[r2SCAN+rVV10] amorphous SiO2 with 4.1 OH per nm², band of the bend of OH bonded to Si (mixed with the Si-O stretch of OH bonded to Si; one mode per cell) at the reacting site after the step O-H* + (O)2Hf(NEtMe)2* → (O)3Hf(NEtMe)* + HNEtMe (earlier: Hf(NEtMe)4 binds at O-H and loses NEtMe as HNEtMe, then the grafted group loses NEtMe as HNEtMe to another O-H), 1.5 nm² cell (remark: not checked against measurements; one small patch, and a learned potential made the glass; the product may have lower forms): infrared intensity (per cell, field normal to the surface) = 45 km/mol